Simulation summary

PET-OMat-S (machine-learned potential) gives PdNiSi in P-62m an average volume per atom of 13 Å3/atom.